DFT results

[LDA (VWN)] FeCoPd2P2 (P-4m2): electronic DOS in a window of about ±0.4 eV centered on the Fermi energy = 0.579 states/eV per atom
[PBEsol] Cu3Sn2Pb (R32), on the lattice of Ir3Sn2Pb (remark: doubtful): electronic DOS in a window of about ±0.4 eV centered on the Fermi energy = 0.365 states/eV per atom
[r2SCAN+D3(BJ)+SOC] Hf3STe5 (R3): electronic DOS in a window of about ±0.4 eV centered on the Fermi energy = 0.203 states/eV per atom
[WC] Ca4Sn2Te7Se (Pm) (remark: doubtful): electronic DOS in a window of about ±0.4 eV centered on the Fermi energy = 0.416 states/eV per atom
[revTPSS] Nb5Ge (Cmmm): electronic DOS in a window of about ±0.4 eV centered on the Fermi energy = 0.874 states/eV per atom
[r2SCAN] Mg2Hf2As3P (Pm): electronic DOS in a window of about ±0.4 eV centered on the Fermi energy = 0.145 states/eV per atom, max. Γ phonon freq. (computed cell) = 279.2 cm^-1, ΔE_mix vs. R-3m MgHfAs2 and R-3m MgHfP2 = 3.467 meV per atom
[r2SCAN-L] HfRhCuSi2 (F222): electronic DOS in a window of about ±0.4 eV centered on the Fermi energy = 0.435 states/eV per atom
[r2SCAN] ZrTiTa4Mo6 (C2/m), pressure: 2.5 GPa: electronic DOS in a window of about ±0.4 eV centered on the Fermi energy = 0.989 states/eV per atom
[r2SCAN] Mn4Al4SiGe3 (I4mm): electronic DOS in a window of about ±0.4 eV centered on the Fermi energy = 0.330 states/eV per atom, spin polarization P close to the Fermi level = 32.12 %, max. Γ phonon freq. (computed cell) = 399.9 cm^-1, largest local spin magnetic moment μ_spin = 2.515 Bohr magnetons, ΔE_mix vs. P4/nmm MnAlGe and P4/nmm MnAlSi = 3.048 meV per atom
[PBEsol] La4Ga2Al4SnGe (Imm2): electronic DOS in a window of about ±0.4 eV centered on the Fermi energy = 0.514 states/eV per atom, max. Γ phonon freq. (computed cell) = 357.6 cm^-1
[HSE06] TaW4 (P-1): electronic DOS in a window of about ±0.4 eV centered on the Fermi energy = 0.309 states/eV per atom
[r2SCAN] PdAuCuIn (P-1): electronic DOS in a window of about ±0.4 eV centered on the Fermi energy = 0.334 states/eV per atom
[HISS] Ce4Mn4SiGe3 (I4mm): electronic DOS in a window of about ±0.4 eV centered on the Fermi energy = 0.628 states/eV per atom
[LDA] Ti6HfNb2In3 (Cmmm), under biaxial strain of +2.4% in the (001) plane, other dimensions fixed: electronic DOS in a window of about ±0.4 eV centered on the Fermi energy = 1.280 states/eV per atom
[PBEsol] Al6AsP2Sb3 (C2/m): electronic DOS in a window of about ±0.4 eV centered on the Fermi energy = 0.356 states/eV per atom
[PBEsol] Fe2CoNiPd4P4 (I-42m), under +2.25% shear between [100] and [001]: electronic DOS in a window of about ±0.4 eV centered on the Fermi energy = 0.398 states/eV per atom, E(ε) − E(0) = 0.982 meV per atom, shear stress τ = 1.162 GPa
[LAK] VCuAs (P4/nmm): electronic DOS in a window of about ±0.4 eV centered on the Fermi energy = 0.541 states/eV per atom
[HSE06] Sn2SiGe4C (Cm): electronic DOS in a window of about ±0.4 eV centered on the Fermi energy = 0.085 states/eV per atom
[HSE06] InMnSn (P4/nmm): electronic DOS in a window of about ±0.4 eV centered on the Fermi energy = 0.282 states/eV per atom, spin polarization P close to the Fermi level = -9.71 %, largest local spin magnetic moment μ_spin = 4.342 Bohr magnetons
[r2SCAN] Fe2Pd3Ag (P4/mmm): electronic DOS in a window of about ±0.4 eV centered on the Fermi energy = 0.674 states/eV per atom, spin polarization P close to the Fermi level = -61.23 %, max. Γ phonon freq. (computed cell) = 248.4 cm^-1, largest local spin magnetic moment μ_spin = 3.345 Bohr magnetons
[TPSS] Ta2NbV3 (R-3m): electronic DOS in a window of about ±0.4 eV centered on the Fermi energy = 1.135 states/eV per atom
[TM] Sc2SeO (R-3m): electronic DOS in a window of about ±0.4 eV centered on the Fermi energy = 0.332 states/eV per atom
[r2SCAN] Zr6Al3CN2 (C2/m): electronic DOS in a window of about ±0.4 eV centered on the Fermi energy = 0.340 states/eV per atom
[r2SCAN+rVV10] NiTaO4 (F222), in the FeTaO4 lattice: electronic DOS in a window of about ±0.4 eV centered on the Fermi energy = 0.370 states/eV per atom, largest local spin magnetic moment μ_spin = 1.154 Bohr magnetons
[AM05] Ti2TaMo3 (Pm): electronic DOS in a window of about ±0.4 eV centered on the Fermi energy = 0.918 states/eV per atom
[PBEsol] MoSe3 (P2_1/c): electronic DOS in a window of about ±0.4 eV centered on the Fermi energy = 0.440 states/eV per atom
[HISS] CoNi3Si8 (Pm-3m), uniaxially strained by -1.5% along [110]: electronic DOS in a window of about ±0.4 eV centered on the Fermi energy = 0.093 states/eV per atom
[r2SCAN+rVV10] CrNi4 (I4/m): electronic DOS in a window of about ±0.4 eV centered on the Fermi energy = 1.290 states/eV per atom
[HISS] NbAu4 (C2/m): electronic DOS in a window of about ±0.4 eV centered on the Fermi energy = 0.507 states/eV per atom
[vdW-DF-cx] ZrScFePd (I4/mmm): electronic DOS in a window of about ±0.4 eV centered on the Fermi energy = 0.738 states/eV per atom, spin polarization P close to the Fermi level = 10.92 %, largest local spin magnetic moment μ_spin = 0.889 Bohr magnetons
[r2SCAN] CrCu3Te2Se2 (Cmm2): electronic DOS in a window of about ±0.4 eV centered on the Fermi energy = 0.444 states/eV per atom, spin polarization P close to the Fermi level = 38.24 %, max. Γ phonon freq. (computed cell) = 311.2 cm^-1, largest local spin magnetic moment μ_spin = 2.142 Bohr magnetons, ΔE_mix vs. P-43m CrCu3Se4 and P-43m CrCu3Te4 = 2.266 meV per atom
[HSE06+D3(BJ)] FeTaSe3 (P21/m) (remark: not the ground state): electronic DOS in a window of about ±0.4 eV centered on the Fermi energy = 0.146 states/eV per atom, spin polarization P close to the Fermi level = -43.31 %, largest local spin magnetic moment μ_spin = 3.155 Bohr magnetons